DFT results

optB88-vdW//r2SCAN+rVV10 gives the reaction C6H11O* + H* → C6H12O at a full inhibitor layer of 3-hexyne (bound by hexyne + H* → C6H11*; 2.8 per nm²) on model of the native oxide film on cobalt, wurtzite CoO(0001) with bridging OH at a surface density of 5.7 nm⁻² (1.40 nm² cell) (remark: r2SCAN+rVV10 missed its lab check on layers' densities and losses; the saddle may be that of another motion; this method nearly closes the oxide's gap) an activation barrier of 1.51 eV.

HSE06-D3(BJ)//r2SCAN+rVV10 predicts that the reaction N-H* + Mn(iPr-amd)2 → N-Mn(iPr-amd)* + HiPr-amd (Mn(iPr-amd)2 = bis(N,N'-diisopropylacetamidinato)manganese) on amorphous Si3N4 with 4.3 NH2 and 4.3 NH per nm² (2.33 nm² cell) (remark: r2SCAN+rVV10 missed its lab check on barriers; a higher saddle may lie on the way; its edge-sharing tetrahedra may be unusually reactive; one patch of a glass that a learned potential made; the adsorbed molecule has a nearly broken bond; the slab has a lower form) has an Ea from the adsorbed state of 0.22 eV.

ωB97M-V//r2SCAN+rVV10 gives the reaction Ru(dmbd)(CO)3 → RuC9H10O3* (in which its C bonds to the surface's O; Ru(dmbd)(CO)3 = tricarbonyl(2,3-dimethylbutadiene)ruthenium) on Al₂O₃ (amorphous, bare surface) (1.11 nm² cell) (remark: r2SCAN+rVV10 missed its lab check on barriers; one patch of a glass that a learned potential made) an Ea from the adsorbed state of 0.39 eV and a transition-state energy relative to the separated reactants of -0.76 eV.

rev-vdW-DF2//r2SCAN+rVV10 gives the reaction O-H* + MoCl5 → O-MoCl4* + HCl on Si(100)-(2×1):OH,H (one pair per dimer, OH confined to one side of the dimer row) (1.18 nm² cell) (remark: r2SCAN+rVV10 missed its lab check on barriers; a lower, reacted state exists; includes a surface proton's move; other bonds change too) an Ea from the adsorbed state of 0.72 eV.